Formula, Space group, System, Method, Electronic density of states near the Fermi level (within about 0.4 eV) [states/eV per atom]
Ba₂Pd₆SiP, "R-3m, rhombohedral", "point defect Pᵢ[0], cell size N_atoms = 30", r²SCAN, 0.329